formula; system; theory; shortest Ti-S bond length between adsorbate and surface [angstrom]; largest Ti-Cl bond length change, adsorbed minus free molecule [angstrom]
Ge(100)-(2×1) with one SH and one H on each dimer (SH all on the same side of the row) and adsorbed TiCl4; undissociated, 0.78 molecules/nm²; r2SCAN+rVV10; 2.73; 0.060